First-principles data

1. low-density amorphous InGaZnO₄ (4.75 g/cm³), Ga atom (bonded to 4 O at 1.83 to 1.89 Å), undefected host, quenched structure no. 8: r²SCAN (remark: such values missed their lab check; a learned potential made the glass) quadrupole coupling C_Q of ⁷¹Ga -17.8 MHz, field-gradient asymmetry η 0.45